1. CuAu-I ordered In0.5Ga0.5As (P-4m2), Zn-vacancy pair (ZnGa–VAs), In and Ga in alternate (001) planes (the real alloy is mostly random), charge 0, atom: As with 1 Zn at 2.39 Å, 1 Ga at 2.45 Å and 2 In at 2.61 Å, 2.4 Å from the defect: r2SCAN (remark: the vacancy's electrons may be shared out unevenly) ground-state q_Bader(As) -0.72 e, defect-induced change in the Bader charge on arsenic -0.03 e